Computed values

polar orthorhombic hafnia (Pca2₁), substitutional tantalum on the hafnium site, charge -2, spin 1/2, about C1 symmetry, nucleus: Hf with 7 O at 2.07 to 2.21 Å, 3.51 Å from the atom with the most spin; PBEsol on HSE06 geometries (remark: hardly checked against measurements for such a metal; this charge is never the stable one; the electron may be partly the host's own; the isotropic part lacks core polarization); Hf-177 isotropic HFCC 6.46 MHz; axial part (A∥ − A_iso)/2 of the ¹⁷⁷Hf hyperfine tensor -0.32 MHz